Computed values

HSE06 run on MgBeHg₈S₄Se₆ in C2 (remark: doubtful: it includes the strain energy of another functional's geometry) finished: mixing energy relative to MgHg₄S₂Se₃ and BeHg₄S₂Se₃ in the Imm2 structure = -9.551 meV per atom